Computed values

## B2H2In2KO18P4Rb [P1]
RPBE results
remark: doubtful: it includes the strain energy of another functional's geometry
mixing enthalpy with respect to P-1 KHInBP2O9 and P-1 RbHInBP2O9: 0.380 meV/atom